DFT results

According to BEEF-vdW, PtS4Se2Ta2 (C2/m) has a mean atomic volume of 22.3 Å³/atom.
At the HISS level, CuGaSTe (I212121) shows a mean atomic volume of 22.8 Å³/atom.
According to PBEsol, Ga2In3P4Sb (R3m) has a mean atomic volume of 24.9 Å³/atom.
According to PBEsol, Al2GaN3 (P4/nmm) has a mean atomic volume of 8.7 Å³/atom.
According to LDA, PtRh2Zn3Zr3 (P-62m) has a mean atomic volume of 16.1 Å³/atom.
At the r2SCAN level, HgMg2S4Zn (P3m1) (under 1 GPa pressure) shows a mean atomic volume of 22.3 Å³/atom.
According to GAM, GeS6Si2 (Fdd2) has a mean atomic volume of 26.5 Å³/atom.
At the vdW-DF-cx level, AlGaTiZn (Pmmm) shows a mean atomic volume of 14.9 Å³/atom.